{"compound": "PbSeO3", "space_group": "P21/m", "method": "HSEsol", "computed Eg [eV]": 3.95, "lab value": "band gap 3.17 eV"}
{"compound": "AlInP2", "space_group": "#156", "system": "+2% biaxial strain in the (11-20) plane, other dimensions held", "method": "PBE0@PBE", "computed Eg [eV]": 2.68, "lab value": "Al0.5In0.5P (alloy, F-43m): smallest direct gap 2.61 eV (film, 6e+17 carriers per cm³, p-type cladding layer in laser structure, photoreflectance)"}
{"compound": "rock-salt BaS", "system": "+2% uniaxial strain along [001], other dimensions held", "method": "HSE06", "computed Eg [eV]": 3.17, "lab value": "unstrained BaS (Fm-3m): band gap 3.78 eV"}
{"compound": "BrGa2N", "space_group": "#156", "method": "HSEsol", "computed Eg [eV]": 0.31}